Simulation summary

## monoclinic HfO2(-111) hydroxylated to 2.3 bridged and 2.3 terminal OH groups/nm², Zr atom (in C6H18N3Zr; bonded to 3 N, and to 2 O of the surface) of reacted Zr(NMe2)4 (split into C6H18N3Zr (on Hf and O) and C2H7N (with H from the slab, with no bond to the surface)), surface coverage 0.76 nm⁻²
r2SCAN+rVV10 results
remark: other products may be lower
shortest Zr–N bond: 2.07 Å
length of the longest zirconium–nitrogen bond: 2.21 Å
minimum Zr–O bond distance to the substrate: 1.94 Å
maximum Zr–O bond distance to the substrate: 2.23 Å
height above the topmost non-hydrogen atom of the adsorbate-free surface: 0.9 Å

## uncovered (111) face of rhodium, Zr atom (bonded to 4 N, and to 3 Rh of the surface) of intact adsorbed Zr(NMe2)4, surface coverage 1.01 nm⁻²
r2SCAN+rVV10 results
shortest Zr–N bond: 2.11 Å
length of the longest zirconium–nitrogen bond: 2.17 Å
minimum Zr–Rh bond distance to the substrate: 2.77 Å
maximum Zr–Rh bond distance to the substrate: 2.83 Å
height above the topmost non-hydrogen atom of the adsorbate-free surface: 2.5 Å

## hydroxyl-covered monoclinic ZrO2(-111) with a bridging OH density of 4.5 × 10¹⁴ cm⁻², Zr atom (in C4H13N2OZr; bonded to 2 N and O, and to 2 O of the surface) of the adsorbed product of the step O-Zr(NMe2)3* + H2O → O-Zr(NMe2)2(OH)* + HNMe2 (earlier: Zr(NMe2)4 binds at O-H and loses NMe2 as HNMe2), surface coverage 0.75 nm⁻²
r2SCAN+rVV10 results
remark: the product may have lower forms
shortest Zr–N bond: 2.08 Å
length of the longest zirconium–nitrogen bond: 2.19 Å
Zr-O bond distance: 2.12 Å
minimum Zr–O bond distance to the substrate: 1.90 Å
maximum Zr–O bond distance to the substrate: 2.20 Å
height above the topmost non-hydrogen atom of the adsorbate-free surface: 1.2 Å

## bare a-InGaZnO4 surface, Zr atom (in C9H17N2Zr; bonded to 2 N and 5 C, and to O of the surface) of reacted ZrCp(NMe2)3 (split into C9H17N2Zr (on O and Zn) and C2H6N (on Ga)), surface coverage 0.86 nm⁻²
r2SCAN+rVV10 results
remark: one small patch, and a learned potential made the glass; other products may be lower
shortest Zr–N bond: 2.17 Å
length of the longest zirconium–nitrogen bond: 2.18 Å
shortest Zr–C bond: 2.52 Å
length of the longest zirconium–carbon bond: 2.58 Å
Zr–O bond length to the surface: 1.89 Å
height above the topmost non-hydrogen atom of the adsorbate-free surface: 1.3 Å